First-principles data

## Yb2YTaO7 in Cmcm, orthorhombic
r2SCAN results
average Bader volume of Yb: 12.0 Å^3
average Bader volume of Y: 12.7 Å^3
average Bader volume of Ta: 8.9 Å^3
average Bader volume of O: 13.6 Å^3

## MgTiPd2Ga2 in P-3m1
r2SCAN results
average Bader volume of Mg: 5.8 Å^3
average Bader volume of Ti: 11.1 Å^3
average Bader volume of Pd: 22.6 Å^3
average Bader volume of Ga: 16.7 Å^3

## BaCaFe4O7 in Cc, monoclinic
r2SCAN+U results
average Bader volume of Ba: 24.7 Å^3
average Bader volume of Ca: 11.9 Å^3
average Bader volume of Fe: 10.5 Å^3
average Bader volume of O: 14.8 Å^3

## BiInO3 in C2/c
r2SCAN results
average Bader volume of Bi: 20.2 Å^3
average Bader volume of In: 11.8 Å^3
average Bader volume of O: 13.7 Å^3

## TaNb2Te6 in C2/m
r2SCAN+rVV10 results
average Bader volume of Ta: 16.4 Å^3
average Bader volume of Nb: 15.3 Å^3
average Bader volume of Te: 32.1 Å^3

## Ba2CdBiAs in Cmc21, orthorhombic
r2SCAN+rVV10 results
average Bader volume of Ba: 30.7 Å^3
average Bader volume of Cd: 26.0 Å^3
average Bader volume of Bi: 49.1 Å^3
average Bader volume of As: 41.7 Å^3

## PuCu2 in Imma, orthorhombic
r2SCAN results
average Bader volume of Pu: 21.1 Å^3
average Bader volume of Cu: 16.1 Å^3

## Ba7Al4Si9 in Fmm2, orthorhombic
r2SCAN results
average Bader volume of Ba: 29.2 Å^3
average Bader volume of Al: 13.7 Å^3
average Bader volume of Si: 33.8 Å^3

## Ba2Pd(PO4)2 in C2/m, monoclinic
r2SCAN results
average Bader volume of Ba: 24.8 Å^3
average Bader volume of Pd: 20.9 Å^3
average Bader volume of P: 2.9 Å^3
average Bader volume of O: 15.9 Å^3

## TlHgZrF7 in Cmcm, orthorhombic
r2SCAN results
average Bader volume of Tl: 31.9 Å^3
average Bader volume of Hg: 17.4 Å^3
average Bader volume of Zr: 9.5 Å^3
average Bader volume of F: 15.2 Å^3

## LaFeSn in P4/nmm
r2SCAN results
average Bader volume of La: 25.9 Å^3
average Bader volume of Fe: 16.6 Å^3
average Bader volume of Sn: 33.9 Å^3

## Mg3Zn6Ga5 in Pmmn
r2SCAN results
average Bader volume of Mg: 6.9 Å^3
average Bader volume of Zn: 17.9 Å^3
average Bader volume of Ga: 21.9 Å^3

## ScRu4ZnGa2 in P4/mmm, tetragonal
r2SCAN results
average Bader volume of Sc: 9.2 Å^3
average Bader volume of Ru: 17.3 Å^3
average Bader volume of Zn: 10.7 Å^3
average Bader volume of Ga: 12.2 Å^3

## K2EuNb5O15 in Pbam, orthorhombic
r2SCAN results
average Bader volume of K: 18.7 Å^3
average Bader volume of Eu: 14.6 Å^3
average Bader volume of Nb: 9.0 Å^3
average Bader volume of O: 14.2 Å^3

## Mg6CdIn in P-6m2
r2SCAN results
average Bader volume of Mg: 10.4 Å^3
average Bader volume of Cd: 55.5 Å^3
average Bader volume of In: 56.5 Å^3

## Sm2Zn(SO4)2(TeO3)2 in P-1
r2SCAN results
average Bader volume of Sm: 15.1 Å^3
average Bader volume of Zn: 8.5 Å^3
average Bader volume of Te: 19.4 Å^3
average Bader volume of S: 3.5 Å^3
average Bader volume of O: 15.1 Å^3

## Sc5Rh4Si10 in P4/mbm, tetragonal
r2SCAN results
average Bader volume of Sc: 11.1 Å^3
average Bader volume of Rh: 21.1 Å^3
average Bader volume of Si: 16.8 Å^3

## InAl7N8 in Cm
r2SCAN results
average Bader volume of In: 13.4 Å^3
average Bader volume of Al: 3.9 Å^3
average Bader volume of N: 16.9 Å^3

## C10H12Br10S8 in P-1
r2SCAN+rVV10 results
average Bader volume of C: 10.5 Å^3
average Bader volume of H: 6.5 Å^3
average Bader volume of S: 23.7 Å^3
average Bader volume of Br: 34.0 Å^3

## Ti5PtZn4 in P4/mmm, tetragonal
r2SCAN results
average Bader volume of Ti: 11.6 Å^3
average Bader volume of Pt: 22.9 Å^3
average Bader volume of Zn: 18.3 Å^3

## Ni5Rh4Ir in C2/m, monoclinic
r2SCAN results
average Bader volume of Ni: 10.4 Å^3
average Bader volume of Rh: 14.1 Å^3
average Bader volume of Ir: 15.6 Å^3

## Zr5Ru4Zn in P4/mmm, tetragonal
r2SCAN results
average Bader volume of Zr: 13.7 Å^3
average Bader volume of Ru: 21.9 Å^3
average Bader volume of Zn: 19.3 Å^3

## Ag2InTeSe4 in I-4m2
r2SCAN results
average Bader volume of Ag: 19.7 Å^3
average Bader volume of In: 18.3 Å^3
average Bader volume of Te: 24.1 Å^3
average Bader volume of Se: 26.1 Å^3

## C13H19AlCl2N2 in C2/c, monoclinic
r2SCAN+rVV10 results
average Bader volume of N: 14.5 Å^3
average Bader volume of H: 7.2 Å^3
average Bader volume of Al: 4.6 Å^3
average Bader volume of C: 9.8 Å^3
average Bader volume of Cl: 37.8 Å^3